{"compound": "ScMnBe₄", "space_group": "F4̄3m, #216", "system": "pair: Mn Sc", "method": "a learned potential, in random cells that it relaxed and DFT didn't", "ordering energy by a learned potential, in cells that it relaxed and DFT didn't [meV per atom]": 60}
{"compound": "Li₃V₂O₅", "space_group": "C2/m, #12", "system": "pair: Li V", "method": "a learned potential, in random cells that it relaxed and DFT didn't", "ordering energy by a learned potential, in cells that it relaxed and DFT didn't [meV per atom]": 49}
{"compound": "K3Sc3Zr2O10", "space_group": "Cmcm", "system": "pair: Sc Zr", "method": "a learned potential, in random cells that it relaxed and DFT didn't", "ordering energy by a learned potential, in cells that it relaxed and DFT didn't [meV per atom]": 16}
{"compound": "Ni₈FeS₈", "space_group": "Fm3̄m, #225", "system": "pair: Fe Ni", "method": "a learned potential, in random cells that it relaxed and DFT didn't", "ordering energy by a learned potential, in cells that it relaxed and DFT didn't [meV per atom]": 7}